DFT results

compound	space group	case	functional	remark	isotropic hyperfine parameter a(⁶⁹Ga) [MHz]	⁶⁹Ga anisotropic hyperfine parameter b (A∥ = a + 2b) [MHz]
beta-Ga2O3	C2/m	Sr incorporated on the Ga sublattice, charge 0, spin 1/2, on the Ga site with 6 O at a mean 2.00 Å, about C1 symmetry, nucleus: Ga with 4 O at 1.81 to 1.90 Å, 1.9 Å from the atom with the most spin	hybrid DFT (HSE06)	a lower, rearranged state exists; the isotropic part lacks core polarization	-61.4	1.23